Calculated properties

1. (110)-oriented silicon with hydrogen surface termination outside the reaction site, band of the bend of SiH bonded to three Si (4 modes per cell) at the reacting site after the step SiH2Cl* → SiH* + HCl(g) (at two bonded surface atoms (Si-SiH2Cl and Si-H)), slab model with a cell area of 1.3 nm²: r2SCAN+rVV10 (remark: the product may have lower forms) min. harmonic freq. in the band 607 1/cm, highest harmonic frequency in the band 639 1/cm